Simulation summary

N vacancy near the interface of a SiO₂ layer on top of Si₃N₄, a-Si₃N₄ side, 3.1 Å from interface 1, site with 3 Si nearest neighbors by hybrid DFT (HSE06) (remark: one site in one model; this method missed its lab check) => A_iso(29Si) of the atom with the highest spin population, q = -4 -1099.0 MHz
I-atom loss on electron ionization of gaseous C₂F₃I (products: C₂F₃⁺ + I + 2 e⁻), parent molecule: trifluoroiodoethylene by B2GP-PLYP-D3(BJ)//ωB97X-D3(BJ) (remark: this method's mean absolute error is over its lab check's limit; a ground state's spin is unsure) => Eth (thermochemical, 0 K) 12.81 eV